Simulation summary

ScRhNiIn (space group F-43m) by DFT (PBEsol) => ΔH$_{f}$ -0.61 eV/atom
LaZn$_{3}$Al (space group I4mm) by WC => ΔH$_{f}$ -0.37 eV/atom
Rb$_{2}$SCl$_{4}$IBr (space group I4mm) by PET-MAD-S 1.6 (machine-learned potential) => ΔH$_{f}$ -1.12 eV/atom
Sc$_{4}$Au$_{6}$CuAg (space group I4mm) by HSE06 hybrid DFT => ΔH$_{f}$ -0.74 eV/atom
PrMnSi (space group P4/nmm) by SevenNet-0 (machine-learned potential) (remark: doubtful: it relaxed to a cell whose proportions differ from the given one's by over 8%) => ΔH$_{f}$ -0.52 eV/atom
AlB2-type manganese diboride by RPA@PBEsol (remark: doubtful: it includes the strain energy of another functional's geometry) => ΔH$_{f}$ -0.30 eV/atom; vs experiment: formation enthalpy -94.14 kJ/mol, or -0.3252 eV/atom (298 K)
InGa$_{5}$Sb$_{3}$As$_{3}$ (space group P3m1) by r2SCAN meta-GGA => ΔH$_{f}$ -0.29 eV/atom
Ca$_{2}$Cu$_{3}$Sb (space group R-3m) by DFT (PBEsol) => ΔH$_{f}$ -0.26 eV/atom